formula, system, method, remark, mean length of the stretching bonds [Å]
OH-terminated α-cristobalite SiO2(101) with 4.9 single Si-OH groups per nm², "band of the Si-O stretch of OH bonded to Hf and Si (one mode per cell) at the reacting site after the step O-H* + HfCp(NMe2)3 → O-Hf(NMe2)3* + CpH, slab model with a cell area of 1.6 nm²", DFT-PBEsol, the product may have lower forms, 1.662